{"formula": "wurtzite GaN", "sg": "P63mc", "case": "Be on Ga's site next to a vacancy of N, charge +1, spin 1/2, about C3v symmetry, nucleus: Ga with 4 N at 1.94 to 1.95 Å, 3.22 Å from the atom with the most spin", "xc": "PBEsol on HSE06 geometries", "remark": "this charge is never the stable one", "nuclear quadrupole coupling constant (NQCC) of gallium-69 [MHz]": -3.47, "spin-up minus spin-down electron count in the atom's Voronoi cell [electrons]": 0.005}
{"formula": "monoclinic Ga2O3", "case": "nearest-neighbor N_O–Ca_Ga pair, charge +3, spin 1/2, on the O site with 3 Ga at a mean 1.91 Å and the Ga site with 6 O at a mean 2.00 Å, about C1 symmetry, nucleus: Ga with 3 O at 1.78 to 1.79 Å and 1 N at 2.24 Å, 2.24 Å from the atom with the most spin", "xc": "DD-PBE0 on HSE06 geometries", "nuclear quadrupole coupling constant (NQCC) of gallium-69 [MHz]": 82.7, "spin-up minus spin-down electron count in the atom's Voronoi cell [electrons]": 0.003}